DFT results

Formula & Space group & Functional & Hyperbolic bandwidth [eV] & Average interband ε₂ between 800 and 2500 nm \\
\hline
SrZn2Al4 & Cmmm & r2SCAN & 0.00 & 42 \\